Computed values

| compound | space group | case | functional | result |
|---|---|---|---|---|
| Cs2CaZn2Se3S | Cm | - | HSE06 | calculated band gap 2.95 eV |
| Nb2VWC3 | R3m | (11-20) surface, 6.1 Å film | PBEsol | work function 3.79 eV |